Computed values

Calculations on Ag4Sn3Se5 (space group C2) with PBE yield a cell volume per atom of 25 A^3/atom. Calculations on CsYS2 (space group R-3m) with HSE06 yield a calculated E_g^dir of 3.69 eV. Calculations on CsFeZnP2 (space group I-4m2) with r2SCAN linear response, mean field yield a mean-field Néel temperature T_N from linear-response theory of 1449 K. With diffusion Monte Carlo on cohesion (with LDA's fixed nodes), we obtain for Ba₂SiTe₄ (space group P2₁/m) a diffusion Monte Carlo cohesive energy of 3.98 eV per atom. Calculations on LuOF (space group P4₂/mmc) with r2SCAN+rVV10 yield a cell volume per atom of 12 A^3/atom. Calculations on RuRhZnSb (space group P4/nmm) with r²SCAN yield a magnetic moment per atom of 0.0 μB per atom. Calculations on Li2ZnSiS4 (space group Pc) with r2SCAN+rVV10 yield a crystallographic density D_x of 2.55 g/cm3, a ΔE vs. competing phases of -25 meV atom⁻¹ and a cohesive energy of 3.93 eV per atom. Calculations on Ba₂YFe₃O₈ (space group P4/mmm) with r²SCAN yield a crystallographic density D_x of 6.07 g/cm3, a ΔE vs. competing phases of 10 meV atom⁻¹ and a cohesive energy of 5.73 eV per atom.